Simulation summary

formula, symmetry, case, expt., method, remark, result
CsK2Au3C6, C2/m, -, -, evGW0@r2SCAN, -, calculated direct band gap 4.043 eV
laitakarite (Bi4Se3), R-3m, -1.2% uniaxial strain along [11-20], -, vdW-DF3-opt2, -, strain energy 0.538 meV/atom; uniaxial normal stress (compression negative) -0.488 GPa
Au2AgIn2Sn, R3m, under biaxial strain of -3.6% in the (0001) plane, -, mTASK, -, density of states N(E) averaged over approximately E_F ± 0.2 eV 0.289 states/eV per atom
Fe4Ni2GaGe, P-4m2, -, -, r2SCAN, -, density of states N(E) averaged over approximately E_F ± 0.2 eV 0.372 states/eV per atom; degree of spin polarisation around E_F -7.00 %; maximum local spin moment 2.905 Bohr magnetons
ferroelectric LiNbO3, R3c, -, "formation enthalpy -1365.2 kJ/mol (hexagonal, 298 K)", r2SCAN, -, heat of formation -2.72 eV/atom
Mn4GaC2As, P-6m2, pressurized to 4.5 GPa, -, r2SCAN, -, density of states N(E) averaged over approximately E_F ± 0.2 eV 0.423 states/eV per atom; degree of spin polarisation around E_F -27.66 %; maximum local spin moment 2.494 Bohr magnetons
C16H28CuN2O2, C2/c, -1.5% biaxial strain in the (100) plane, -, rVV10, doubtful, direction-averaged hole mass m_h (harmonic mean) 5.397 m0
LiZn2AlO4, I-42m, -, -, PBEsol, -, direction-averaged hole mass m_h (harmonic mean) 0.963 m0; Hill shear modulus 47.12 GPa; isotropic Young's modulus in the Voigt–Reuss–Hill (VRH) scheme 125.2 GPa; elastic stiffness constant C11 152.4 GPa; elastic stiffness constant C12 97.93 GPa
rocksalt yttrium monoantimonide, Fm-3m, -, -, AM05+SOC, -, density of states N(E) averaged over approximately E_F ± 0.2 eV 0.154 states/eV per atom
Co2Pt2Cu3, C2/m, under biaxial strain of -0.75% in the (001) plane, -, PBEsol, -, distance from Cu to its farthest first-shell neighbor 2.791 Å; strain perpendicular to the (001) plane 0.791 %
ScP, Fm-3m, on the lattice of GaP, -, r2SCAN, -, Poisson's ratio ν_H in the Hill approximation 0.269; v_L (polycrystal) 8.463 km/s; polycrystalline transverse sound velocity 4.754 km/s; Debye characteristic temperature from elastic data 615.9 K
TlRhS2, R3m, -, -, r2SCAN, -, volume per atom 20.4 Å³ per atom